Calculated properties

compound; system; theory; remark; shortest Mo-Mo bond distance [Å]; longest Mo–Mo bond length [Å]; length of the Mo-B bond to the adsorbed species [Å]
bare Mo(110); "surface Mo atom (bonded to 10 Mo, and to B of the adsorbate; level with the adsorbate-free surface's top heavy atom; one of 2 alike) beside reacted BCl3 (split into BCl (on Mo) and 2 × Cl (on Mo)), coverage 0.89 per nm²"; r2SCAN+rVV10; other products may be lower; 2.63; 3.24; 2.19